DFT results

With r²SCAN, we obtain for Mn3Co2RuAs3 [Amm2] a net magnetic moment of 1.40 μB per atom.

Calculations on monoclinic SrEuNI [C2/m, #12] with r²SCAN yield a net magnetic moment of 1.75 μB per atom.

With r²SCAN, we obtain for cubic Lu2HgF6 [Fm-3m, #225] a net magnetic moment of 0.00 μB per atom.

Calculations on rhombohedral CaTiO3 [R3c, #161] with r²SCAN yield a net magnetic moment of 0.00 μB per atom.

With r2SCAN+rVV10, we obtain for orthorhombic Zn3CrS4 [I222, #23] (remark: the magnetic order is undecided) a net magnetic moment of 0.50 μB per atom.

With r²SCAN, we obtain for orthorhombic Co7Ge [Cmmm, #65] a net magnetic moment of 1.61 μB per atom.

Calculations on monoclinic TlLaOSe [P21/m, #11] with r²SCAN yield a net magnetic moment of 0.00 μB per atom.

With r²SCAN, we obtain for tetragonal NbSiAs [P4/nmm, #129] a net magnetic moment of 0.00 μB per atom.